DFT results

* tetragonal LiSrPd (space group P4/nmm): DFT-r2SCAN electric field gradient V_zz at Li 0.03 ×10²¹ V/m², electric field gradient V_zz at Sr 1.06 ×10²¹ V/m², electric field gradient asymmetry η at the strontium nucleus 0.00, absolute value of the nuclear quadrupole coupling constant of strontium 7.82 MHz, highest Sr NQR frequency 1.30 MHz, electric field gradient V_zz at Pd -5.63 ×10²¹ V/m²